tetragonal MoHf2Si2 (No. 127); DFT-PBEsol; volume 16 Å3/atom
wolframite-type ScTaO4 (P2/c), As substituting for O (next to 2 Sc and 1 Ta), 1 in 16; MACE-MPA-0 (machine-learned potential); substitution energy 7.8 eV
monoclinic TiZr2HfO8 (No. 12), H dopant on an O site (next to 1 Hf and 2 Zr), 1 of 24 replaced; DFT-r2SCAN; substitution energy 5.5 eV
aluminum antimonide (AlSb), Br dopant on a Sb site, 1 of 16 replaced; DFT-r2SCAN; substitution energy 2.1 eV
trigonal Al5GaAs5Sb (No. 156), P dopant on a Sb site, 1 of 4 replaced; PET-MAD-S 1.6 (machine-learned potential); substitution energy -1.0 eV
trigonal CuNaBrI (No. 156), (11-20) facet, 8.7 Å thick film; HISS; E_vac − E_VBM 6.1 eV
tetragonal Ru2YGeP (No. 107), neutral vacant Y site, 25-atom supercell, referenced to the pure elements; DFT-PBEsol; energy of formation 4.4 eV
BaH2At (Cm), neutral At interstitial, 32-atom cell; DFT-PBEsol (remark: doubtful: the cell, or its vacuum, may be too small for this result); total magnetization of the cell 0.321 μB; highest spin moment of any atom 0.084 μB
rhombohedral TiZr3S8 (No. 166), nanosheet, 3L; rev-vdW-DF2; theoretical VBM–CBM gap 0.6 eV
YNiZn4 (P-6m2), Ga substituting for Zn (8-fold site), 8.33% Ga; DFT-r2SCAN; electronic DOS in a window of about ±0.4 eV centered on the Fermi energy 0.472 states/eV per atom
hexagonal CaBaS2 (No. 194), (11-20) facet, 4.2 Å thick film; DFT (LDA); E_vac − E_VBM 3.9 eV
YRh2Sn (P4/mmm), Pb substituting for Sn, 1 in 8; DFT-r2SCAN; substitution energy 0.7 eV